Mn2NiAl (P4mm) by r²SCAN+rVV10 => density 6.28 g/cm³, energy above competing phases 21 meV/atom, cohesive energy 4.21 eV/atom, states at Fermi level 0.50 per eV per atom
intermetallic ThCo (R-3m, no. 166) by r2SCAN => density 10.46 g/cm³, cohesive energy 5.35 eV/atom, states at Fermi level 0.575 per eV per atom
vanadium rhenium arsenide VReAs₂ (P2₁/m, no. 11) by r2SCAN => density 10.17 g/cm³, energy above competing phases 116 meV/atom, cohesive energy 4.74 eV/atom, states at Fermi level 0.54 per eV per atom
LaAl (Cmcm) by r2SCAN => density 4.60 g/cm³, energy above competing phases 56 meV/atom, cohesive energy 4.17 eV/atom, states at Fermi level 0.77 per eV per atom
W7Co4B7Te2 (Cm) by r²SCAN+rVV10 => density 12.50 g/cm³, energy above competing phases 106 meV/atom, cohesive energy 6.69 eV/atom, states at Fermi level 0.45 per eV per atom
lead titanium technetium oxide Pb₂TiTcO₆ (Pc, no. 7) by r2SCAN => density 8.69 g/cm³, energy above competing phases 7 meV/atom, cohesive energy 5.38 eV/atom
cadmium manganese oxide CdMn₂O₄ (I4₁/amd, no. 141) by r2SCAN => density 5.70 g/cm³, energy above competing phases -17 meV/atom, cohesive energy 4.57 eV/atom
cesium palladium bromide CsPdBr₃ (Pm-3m, no. 221) by r2SCAN => density 5.42 g/cm³, energy above competing phases 0 meV/atom, cohesive energy 2.86 eV/atom
BCl₄K (I4₁/a, no. 88) by PBE => density 1.83 g/cm³, cohesive energy 3.47 eV/atom
lithium gold chloride LiAuCl₂ (P6₃/mmc, no. 194) by r²SCAN+rVV10 => density 5.54 g/cm³, energy above competing phases 39 meV/atom, cohesive energy 3.21 eV/atom
TaOsGe (Pnma) by r2SCAN => density 15.85 g/cm³, cohesive energy 6.89 eV/atom, states at Fermi level 0.58 per eV per atom
O₁₂Si₅Ti (I222, no. 23) by r2SCAN => density 2.58 g/cm³, energy above competing phases 45 meV/atom, cohesive energy 6.48 eV/atom
zirconium niobium silicide ZrNb₂Si₆ (C222, no. 21) by PBE => density 5.36 g/cm³, energy above competing phases 40 meV/atom, cohesive energy 5.83 eV/atom, states at Fermi level 0.23 per eV per atom
iron osmium oxide FeOs₂O₆ (P4₂/mnm, no. 136) by r²SCAN+U => density 9.18 g/cm³, energy above competing phases -14 meV/atom, states at Fermi level 0.26 per eV per atom
yttrium beryllium thorium oxide Y₂BeThO₆ (Cmc2₁, no. 36) by r2SCAN => density 6.59 g/cm³, energy above competing phases 121 meV/atom, cohesive energy 7.17 eV/atom
titanium nickel osmium phosphide Ti₂NiOsP₂ (Pmc2₁, no. 26) by r2SCAN => density 8.59 g/cm³, energy above competing phases -5 meV/atom, cohesive energy 5.86 eV/atom, states at Fermi level 0.18 per eV per atom
barium lead protactinium oxide Ba₃Pb₂Pa₂O₁₂ (P4/mmm, no. 123) by r2SCAN => density 7.65 g/cm³, energy above competing phases 15 meV/atom, cohesive energy 5.86 eV/atom
TiTaN (P31m) by r2SCAN => density 10.59 g/cm³, energy above competing phases 39 meV/atom, cohesive energy 7.08 eV/atom, states at Fermi level 0.33 per eV per atom
Cl₃ISr₂ (R3m, no. 160) by r²SCAN+rVV10 => density 3.50 g/cm³, energy above competing phases 50 meV/atom, cohesive energy 4.20 eV/atom
MnPd3Al2 (P-3m1) by r2SCAN => density 8.19 g/cm³, cohesive energy 4.56 eV/atom, states at Fermi level 0.375 per eV per atom
strontium aluminum thorium oxide SrAl₂ThO₆ (P4/mmm, no. 123) by r2SCAN => density 7.30 g/cm³, energy above competing phases 40 meV/atom
CoCrO₅P (C2/c, no. 15) by PBE+U => density 4.12 g/cm³
nickel oxide Ni₂O₃ (Fddd, no. 70) by r²SCAN+U => density 5.68 g/cm³ [experiment: Ni2O3 (phase not stated): density 4.8 g/cm³]
cobalt oxide Co₇O₁₂ (R-3, no. 148) by r²SCAN+rVV10 => density 6.34 g/cm³, energy above competing phases 31 meV/atom, cohesive energy 4.89 eV/atom, states at Fermi level 0.05 per eV per atom
strontium ruthenium hydride Sr₂RuH₅ (P4/mmm, no. 123) by r2SCAN => density 4.33 g/cm³, energy above competing phases 97 meV/atom, cohesive energy 3.26 eV/atom, states at Fermi level 0.20 per eV per atom
B₂BaHfO₆ (R-3m, no. 166) by PBE => density 5.37 g/cm³, energy above competing phases 12 meV/atom, cohesive energy 6.90 eV/atom
calcium platinum germanide CaPtGe (Pnma, no. 62) by r2SCAN => density 8.69 g/cm³, energy above competing phases -19 meV/atom, cohesive energy 4.86 eV/atom, states at Fermi level 0.41 per eV per atom
Ba3SrCuO5 (Cmcm) by r2SCAN => density 5.74 g/cm³, energy above competing phases 41 meV/atom, cohesive energy 5.02 eV/atom
rubidium aluminum silicide RbAlSi (P6₃/mmc, no. 194) by r²SCAN+rVV10 => density 2.59 g/cm³, cohesive energy 3.21 eV/atom
Ge₂S₅Sr (Fdd2, no. 43) by r2SCAN => density 3.43 g/cm³, cohesive energy 3.90 eV/atom
lithium strontium arsenide LiSrAs (Pnma, no. 62) by r²SCAN+rVV10 => density 4.10 g/cm³, energy above competing phases -68 meV/atom, cohesive energy 3.43 eV/atom
sodium barium manganese silicide Na₅Ba₂MnSi₂ (Amm2, no. 38) by r2SCAN => density 2.44 g/cm³, energy above competing phases 19 meV/atom, cohesive energy 2.42 eV/atom, states at Fermi level 0.38 per eV per atom